Calculated properties

Cd3Zn5S5Se3 [#6] was studied in HSE06, where its calculated largest gap near EF equals 2.084 eV and its calculated occupied-unoccupied gap equals 2.084 eV.